First-principles data

bare Ru(0001) surface, surface Ru atom (bonded to H and 9 Ru; level with the adsorbate-free surface's top heavy atom; one of 2 alike) beside reacted HexSH (split into C6H13S (on Ru) and H (on Ru)), coverage 0.99 per nm² by r2SCAN ΔSCF on r2SCAN+rVV10 geometries (remark: its lab check passed, but had no case like this; other products may be lower) → Ru 3d5/2 core-electron binding energy (CEBE) from EF on a scale anchored to one measured line 279.65 eV, Ru 3d5/2 core-level shift with respect to the substrate line -0.34 eV, Ru 3d5/2 initial-state shift vs. the substrate line -0.27 eV, ΔBE_final(Ru 3d5/2) vs. substrate peak -0.07 eV